r²SCAN gives the (110) facet of orthorhombic aluminium vanadate (AlVO4) (space group Cmcm) (9.1 Å film) an average nearest-neighbor distance of 1.706 Å, a slab thickness between the outermost nuclei of 6.592 Å and a min. internuclear distance of 1.653 Å.
PBEsol predicts that a (110) film of Ti3TaNb (about 10 Å thick (on the ordered crystal's own axes), with V for the outermost Nb) has an average nearest-neighbor distance of 2.661 Å, an out-of-plane distance between the outermost atoms of 8.445 Å and a first-neighbor distance from a substitutional site to the film's host atoms of 2.526 Å.
r²SCAN gives the (100) surface of Au6Ag2Zn3 (space group C2/m) (13.9 Å film) an average nearest-neighbor distance of 2.686 Å, a slab thickness between the outermost nuclei of 12.83 Å and a min. internuclear distance of 2.559 Å.
r²SCAN gives orthorhombic Au5Cu(010) surface (space group Amm2) (5.7 Å film) an average nearest-neighbor distance of 2.622 Å, a slab thickness between the outermost nuclei of 6.378 Å and a min. internuclear distance of 2.481 Å.
HSE06 gives the (001) facet of tetragonal cadmium selenide (CdSe) (space group P42/mnm) (4.3 Å film) an average nearest-neighbor distance of 2.518 Å, a slab thickness between the outermost nuclei of 2.646 Å and a min. internuclear distance of 2.518 Å.
r²SCAN+D3(BJ) predicts that a 2D slab of monoclinic TaSn2PtSe8 (space group Pm) (1 layer) has an average nearest-neighbor distance of 2.587 Å, an out-of-plane distance between the outermost atoms of 3.255 Å, a lattice constant a of 3.709 Å and a unit-cell parameter b of 13.08 Å.
PBEsol predicts that a (10-10)-oriented slab of Hf2Mn3Fe (about 12 Å thick (on the ordered crystal's own axes), with Co for the outermost Mn) has an average nearest-neighbor distance of 2.497 Å, an out-of-plane distance between the outermost atoms of 11.06 Å and a first-neighbor distance from a substitutional site to the film's host atoms of 2.330 Å.
PBEsol gives the (101) surface of Fe5Co3Pd2 (space group P4/mmm) (5.4 Å film) an average nearest-neighbor distance of 2.396 Å, a slab thickness between the outermost nuclei of 5.174 Å and a min. internuclear distance of 2.328 Å.